First-principles data

Ca₄Bi₂O [I4/mmm] / r2SCAN+rVV10 / electrons per atom (filled shells, Bi 6s) 1.8 / band centre from the valence band top (filled shells, Bi 6s) -10.14 eV / electrons per atom (filled shells, Bi 6p) 5.0 / band centre from the valence band top (filled shells, Bi 6p) -1.56 eV / electrons per atom (filled shells, O 2p) 5.4 / band centre from the valence band top (filled shells, O 2p) -3.99 eV
CaAgZnCl₅ [C2/c] / r2SCAN+rVV10 / electrons per atom (filled shells, Ag 4d) 9.9 / band centre from the valence band top (filled shells, Ag 4d) -1.23 eV / electrons per atom (filled shells, Zn 3d) 10 / band centre from the valence band top (filled shells, Zn 3d) -5.53 eV / electrons per atom (filled shells, Cl 3p) 5.7 / band centre from the valence band top (filled shells, Cl 3p) -2.10 eV